First-principles data

| Compound | Symmetry | Method | Result |
|---|---|---|---|
| Li1 Nd1 O4 Ti1 | P4/nmm, #129 | r2SCAN | density 5.22 g/cm³; energy above competing phases 15 meV/atom |
| Lu1 Ni1 Sn1 | Pnma, #62 | r2SCAN | density 10.16 g/cm³; energy above competing phases -47 meV/atom; cohesive energy 4.74 eV/atom; states at Fermi level 0.45 per eV per atom |